Simulation summary

Q: What does r²SCAN give for NaLi3B2F10 in C2/m (+0.5% biaxial strain in the (001) plane)?
A: The lowest optical phonon at the zone centre (negative if imaginary) is 48.81 cm⁻¹.

Task: estimate the M08-SO result for KAuSe2 in P4/mbm.
Answer: theoretical smallest direct gap 4.022 eV

Task: estimate the PBEsol result for La3 Sb2 Se2 Y1 in Pm.
Answer: volume 29 Å³/atom

Q: What does rigid-ion Morse (force field) give for O8 Zn2 Zr3 in C2/m?
A: The lowest optical phonon at the zone centre (negative if imaginary) is 99.89 cm⁻¹.

Q: What does PBEsol give for S1 Si1 Y2 in R$\bar{3}$m?
A: The density is 4.436 g/cm³, the mean distance to the nearest neighbour is 2.811 Å, the lattice constant a is 3.956 Å, the lattice constant c is 19.72 Å and the mean distance from the Si site to its 6 nearest neighbours is 2.819 Å.

Q: What does r²SCAN give for MgGeP2 in I-42d (+2% biaxial strain in the (100) plane, other dimensions held)?
A: The lowest optical phonon at the zone centre (negative if imaginary) is 119.1 cm⁻¹.

Task: estimate the PBEsol result for Ba1 Ga2 Ir1 in R$\bar{3}$m.
Answer: bulk modulus 74 GPa

Task: estimate the PBEsol result for Cu1 In1 Ni2 in P4/mmm.
Answer: elastic constant C13 142.3 GPa, elastic constant C33 213.1 GPa, elastic constant C44 105.5 GPa, Poisson's ratio (Hill average) 0.312, longitudinal speed of sound in a polycrystal 5.190 km/s and transverse speed of sound in a polycrystal 2.715 km/s

Task: estimate the Stillinger-Weber (force field) result for 4H-zinc sulfide (shear strain of +2.25% between the [1$\bar{1}$00] and [11$\bar{2}$0] directions).
Answer: energy relative to the unstrained cell 0.706 meV/atom and shear stress 0.536 GPa

Q: What does MACE-MPA-0 (machine-learned potential) give for As1 N2 P1 Ta4 in P$\bar{6}$m2?
A: The lowest optical phonon at the zone centre (negative if imaginary) is 73.56 cm⁻¹.

Task: estimate the vdW-DF result for C3 Si2 Zr1 in Imm2 (uniaxial [010] strain of -1.5%).
Answer: energy relative to the unstrained cell 1.870 meV/atom and uniaxial stress, positive in tension -3.151 GPa

Q: What does r²SCAN give for Al2 Mo2 Ti1 in P4/mbm?
A: The lattice constant a is 6.753 Å, the lattice constant c is 3.391 Å, the density is 6.309 g/cm³ and the mean distance to the nearest neighbour is 2.527 Å.